CCSD(T)//ωB97X-D3(BJ) predicts that the gas-phase dissociative electron attachment e⁻ + AlCl(OiPr) → AlCl + OiPr⁻ (remark: not checked against measurements) has a thermochemical threshold at 0 K of 1.09 eV. LAK + Landauer transport predicts that the CsCl-type NiAl(110) / CsCl-type IrAl(110) junction (from bottom to top, strain no more than 2.3%, close-packed rows aligned) (remark: the same calculation in r2SCAN missed its lab check on sharp joins of pure metals; an idealized interface) has an AR of 4.69 fΩ m², an average electron reflection probability R from the lower NiAl side of 85.4 %, a mean interface reflection probability for electrons from the upper IrAl of 52.2 % and a ballistic Landauer conductance per unit area of 0.1465 ×10¹⁵ S/m². DFT-r2SCAN predicts that a Ga atom (neighbours O at 1.81, 1.83, 1.85 and 1.86 Å; nearest metal Ga at 3.02 Å; 4.39 Å from the defect) at an O vacancy (charge +1; the missing O was bonded to 3 Ga; nearest metals Ga at 1.7 Å, Ga at 2.0 Å, Ga at 2.3 Å, Ga at 3.1 Å and Ga at 3.6 Å) in Ga2O3 in the amorphous phase (remark: not checked against measurements; a learned potential made the glass; this method's Ga and In couplings were 30 to 70% too small in two measured radicals; the isotropic part lacks core polarization; this form is never the stable one in HSE06) has a Fermi contact term of the ⁶⁹Ga nucleus of 62.2 MHz, a gallium-69 principal hyperfine value of least magnitude of 59.0 MHz, a gallium-69 principal hyperfine parameter A of intermediate magnitude of 59.9 MHz and a ⁶⁹Ga hyperfine tensor eigenvalue of greatest magnitude of 67.9 MHz. transition-state theory on ωB97M-V//r²SCAN+rVV10 predicts that the reaction Mo(CO)6 → Mo(CO)5* + CO on β-Si3N4(0001) surface terminated with 6.0 OH nm⁻² and 6.0 NH nm⁻² (surface cell area 1.50 nm², p = 10 Pa) (remark: r2SCAN+rVV10 missed its lab check on sticking probabilities; the slab has a lower form) has an Arrhenius activation energy for reaction from the adsorbed state (250 °C) of 1.48 eV, a log10 k_fwd (k_fwd in s⁻¹, adsorbed reactant) at 250 °C of -1.0, a log10 of the reverse rate constant in s⁻¹ at 250 °C of 7.0 and a log10 of the reactive sticking coefficient at 250 °C of -12.5.